[MACE-MPA-0 (machine-learned potential)] Ni2TiSi2 (I4/mmm): Hill shear modulus = 80.40 GPa, E_Hill = 207.7 GPa, C11 = 230.8 GPa, C12 = 122.6 GPa, C13 = 126.4 GPa, C33 = 293.0 GPa
[PET-OMat-S (machine-learned potential)] AlTiZrHfN (Pmma), superlattice with 2/2 periodicity: Hill shear modulus = 84.89 GPa, E_Hill = 210.3 GPa, Poisson's ratio (Voigt–Reuss–Hill average) = 0.239, polycrystalline longitudinal elastic wave velocity vl = 5.793 km/s, speed of sound (shear waves, polycrystal) = 3.394 km/s, ΘD (elastic) = 443.1 K
[PET-MAD-S 1.6 (machine-learned potential)] AlCdZnRh4Ti (P4mm), superlattice with 2/2 periodicity: Hill shear modulus = 77.80 GPa, E_Hill = 203.8 GPa, Poisson's ratio (Voigt–Reuss–Hill average) = 0.310, polycrystalline longitudinal elastic wave velocity vl = 5.426 km/s, speed of sound (shear waves, polycrystal) = 2.848 km/s, ΘD (elastic) = 390.0 K
[SevenNet-0 (machine-learned potential)] Eu2HFCl2 (P21/m), 2 + 2 superlattice: Hill shear modulus = 21.79 GPa, E_Hill = 56.07 GPa, Poisson's ratio (Voigt–Reuss–Hill average) = 0.287, polycrystalline longitudinal elastic wave velocity vl = 3.600 km/s, speed of sound (shear waves, polycrystal) = 1.969 km/s, ΘD (elastic) = 243.1 K
[PET-OMat-S (machine-learned potential)] MnCoFe2 (P4/mmm), 1 + 1 superlattice: Hill shear modulus = 84.91 GPa, E_Hill = 222.6 GPa, Poisson's ratio (Voigt–Reuss–Hill average) = 0.310, polycrystalline longitudinal elastic wave velocity vl = 6.106 km/s, speed of sound (shear waves, polycrystal) = 3.200 km/s, ΘD (elastic) = 475.0 K
[SevenNet-0 (machine-learned potential)] SnTi4Sb (P-6m2), superlattice with 1/1 periodicity: Hill shear modulus = 21.46 GPa, E_Hill = 60.54 GPa, highest Γ-point phonon frequency of the simulation cell = 212.6 1/cm, Poisson's ratio (Voigt–Reuss–Hill average) = 0.411, polycrystalline longitudinal elastic wave velocity vl = 4.682 km/s, speed of sound (shear waves, polycrystal) = 1.821 km/s
[PET-OMAD-S (machine-learned potential)] ordered Ti3Te0.5S0.5 (Amm2), superlattice with 1/1 periodicity: Hill shear modulus = 39.59 GPa, E_Hill = 107.6 GPa, highest Γ-point phonon frequency of the simulation cell = 363.9 1/cm, Poisson's ratio (Voigt–Reuss–Hill average) = 0.359, polycrystalline longitudinal elastic wave velocity vl = 5.629 km/s, speed of sound (shear waves, polycrystal) = 2.642 km/s
[PET-OMat-S (machine-learned potential)] Sn2In2AuSb (P2/m), superlattice with 1/1 periodicity: Hill shear modulus = 7.52 GPa, E_Hill = 21.30 GPa, Poisson's ratio (Voigt–Reuss–Hill average) = 0.415, polycrystalline longitudinal elastic wave velocity vl = 2.628 km/s, speed of sound (shear waves, polycrystal) = 1.000 km/s, ΘD (elastic) = 110.0 K
[PET-OMat-S (machine-learned potential)] NiCoMo2 (Pmm2): Hill shear modulus = 47.19 GPa, E_Hill = 132.9 GPa, Poisson's ratio (Voigt–Reuss–Hill average) = 0.408, polycrystalline longitudinal elastic wave velocity vl = 5.529 km/s, speed of sound (shear waves, polycrystal) = 2.184 km/s, ΘD (elastic) = 313.5 K
[PET-MAD-S 1.6 (machine-learned potential)] Hg3S2Se (Cc): Hill shear modulus = 12.85 GPa, E_Hill = 35.57 GPa, Poisson's ratio (Voigt–Reuss–Hill average) = 0.384, polycrystalline longitudinal elastic wave velocity vl = 3.010 km/s, speed of sound (shear waves, polycrystal) = 1.304 km/s, ΘD (elastic) = 145.7 K
[SevenNet-l3i5 (machine-learned potential)] Ru2P2SeS (P-1), 4 + 4 superlattice: Hill shear modulus = 63.22 GPa, E_Hill = 166.3 GPa, Poisson's ratio (Voigt–Reuss–Hill average) = 0.316, polycrystalline longitudinal elastic wave velocity vl = 6.004 km/s, speed of sound (shear waves, polycrystal) = 3.117 km/s, ΘD (elastic) = 412.6 K
[PET-OMat-S (machine-learned potential)] Ni4CoNb (F-43m): Hill shear modulus = 101.7 GPa, E_Hill = 262.6 GPa, C11 = 327.5 GPa, C12 = 151.1 GPa, C44 = 111.8 GPa, highest Γ-point phonon frequency of the simulation cell = 438.2 1/cm
[PET-OMAD-S (machine-learned potential)] CdRu2Y3 (P4/mmm): Hill shear modulus = 36.75 GPa, E_Hill = 96.51 GPa, C11 = 162.0 GPa, C12 = 55.32 GPa, C13 = 58.83 GPa, C33 = 113.9 GPa
[PET-MAD-S 1.6 (machine-learned potential)] PbCdAsP (P-4), superlattice with 2/2 periodicity: Hill shear modulus = 21.23 GPa, E_Hill = 56.12 GPa, Poisson's ratio (Voigt–Reuss–Hill average) = 0.322, polycrystalline longitudinal elastic wave velocity vl = 3.601 km/s, speed of sound (shear waves, polycrystal) = 1.847 km/s, ΘD (elastic) = 201.9 K
[MACE-MPA-0+D3(BJ) (machine-learned potential)] SrCaO2 (R-3m), 2 + 2 superlattice: Hill shear modulus = 68.03 GPa, E_Hill = 166.3 GPa, Poisson's ratio (Voigt–Reuss–Hill average) = 0.223, polycrystalline longitudinal elastic wave velocity vl = 6.651 km/s, speed of sound (shear waves, polycrystal) = 3.972 km/s, ΘD (elastic) = 526.3 K
[PET-OMat-S (machine-learned potential)] Ni4ZrMg (F-43m): Hill shear modulus = 76.13 GPa, E_Hill = 195.4 GPa, C11 = 228.2 GPa, C12 = 111.6 GPa, C44 = 91.00 GPa, highest Γ-point phonon frequency of the simulation cell = 351.4 1/cm
[MACE-MPA-0 (machine-learned potential)] VCaSrO3 (P2/c), superlattice with 2/2 periodicity (remark: not the ground state): Hill shear modulus = 76.79 GPa, E_Hill = 189.3 GPa, Poisson's ratio (Voigt–Reuss–Hill average) = 0.233, polycrystalline longitudinal elastic wave velocity vl = 6.959 km/s, speed of sound (shear waves, polycrystal) = 4.106 km/s, ΘD (elastic) = 565.1 K
[PET-OMat-S (machine-learned potential)] Rh2HfAsP (P3m1), superlattice with 1/1 periodicity: Hill shear modulus = 51.90 GPa, E_Hill = 140.4 GPa, highest Γ-point phonon frequency of the simulation cell = 337.0 1/cm, Poisson's ratio (Voigt–Reuss–Hill average) = 0.353, polycrystalline longitudinal elastic wave velocity vl = 4.828 km/s, speed of sound (shear waves, polycrystal) = 2.304 km/s
[PET-OMat-S (machine-learned potential)] Cr3Mo3Si2 (R-3), 2 + 2 superlattice: Hill shear modulus = 121.9 GPa, E_Hill = 311.3 GPa, Poisson's ratio (Voigt–Reuss–Hill average) = 0.277, polycrystalline longitudinal elastic wave velocity vl = 7.093 km/s, speed of sound (shear waves, polycrystal) = 3.942 km/s, ΘD (elastic) = 552.7 K
[SevenNet-l3i5 (machine-learned potential)] Au2TiSc (P2/m), superlattice with 2/2 periodicity: Hill shear modulus = 24.70 GPa, E_Hill = 69.09 GPa, Poisson's ratio (Voigt–Reuss–Hill average) = 0.398, polycrystalline longitudinal elastic wave velocity vl = 3.664 km/s, speed of sound (shear waves, polycrystal) = 1.506 km/s, ΘD (elastic) = 191.7 K
[PET-MAD-S 1.6 (machine-learned potential)] Mo2BC2 (Imm2): Hill shear modulus = 128.1 GPa, E_Hill = 336.1 GPa, highest Γ-point phonon frequency of the simulation cell = 796.3 1/cm, Poisson's ratio (Voigt–Reuss–Hill average) = 0.312, polycrystalline longitudinal elastic wave velocity vl = 7.569 km/s, speed of sound (shear waves, polycrystal) = 3.957 km/s
[MACE-MPA-0 (machine-learned potential)] GaInAg2Pt4 (P4/mmm), superlattice with 1/1 periodicity: Hill shear modulus = 42.22 GPa, E_Hill = 115.4 GPa, C11 = 193.5 GPa, C12 = 106.4 GPa, C13 = 129.1 GPa, C33 = 176.6 GPa
[SevenNet-l3i5 (machine-learned potential)] PtPdYb2Sb2 (P-4m2), superlattice with 1/1 periodicity: Hill shear modulus = 25.50 GPa, E_Hill = 68.68 GPa, Poisson's ratio (Voigt–Reuss–Hill average) = 0.346, polycrystalline longitudinal elastic wave velocity vl = 3.267 km/s, speed of sound (shear waves, polycrystal) = 1.583 km/s, ΘD (elastic) = 183.0 K
[PET-OMat-S (machine-learned potential)] Rb2MnBr2Cl2 (Cmm2), 2 + 2 superlattice (remark: not the ground state): Hill shear modulus = 7.48 GPa, E_Hill = 19.49 GPa, Poisson's ratio (Voigt–Reuss–Hill average) = 0.303, polycrystalline longitudinal elastic wave velocity vl = 2.851 km/s, speed of sound (shear waves, polycrystal) = 1.516 km/s, ΘD (elastic) = 156.8 K